DFT results

Calculations on the gas-phase protolysis RhCl(CO)2 + H2O2 → Rh(OOH)(CO)2 + HCl with transition-state theory with Eckart tunneling on ωB97M-V//ωB97X-D3(BJ) (remark: this method missed its lab check on rates) yield a log10 of the high-pressure-limit rate constant (cm³ molecule⁻¹ s⁻¹) at 100 °C of -16.9, a log10 of the high-pressure-limit rate constant (cm³ molecule⁻¹ s⁻¹) at 200 °C of -16.4, a log10 of the high-pressure-limit rate constant (cm³ molecule⁻¹ s⁻¹) at 300 °C of -16.0 and a log10 of the high-pressure-limit rate constant (cm³ molecule⁻¹ s⁻¹) at 400 °C of -15.7.
With transition-state theory with Eckart tunneling on PBE0-D3(BJ)//ωB97X-D3(BJ), we obtain for the gas-phase reaction MoH2Cp2 + SiH3NHSiH3 → MoH(N(SiH3)2)Cp2 + H2 (second reactant: a molecular model of an imide bridge; surface modeled: silicon nitride) (remark: not checked against measurements) a log10 of the high-pressure-limit rate constant (cm³ molecule⁻¹ s⁻¹) at 100 °C of -46.7, a log10 of the high-pressure-limit rate constant (cm³ molecule⁻¹ s⁻¹) at 200 °C of -40.0, a log10 of the high-pressure-limit rate constant (cm³ molecule⁻¹ s⁻¹) at 300 °C of -35.6 and a log10 of the high-pressure-limit rate constant (cm³ molecule⁻¹ s⁻¹) at 400 °C of -32.4.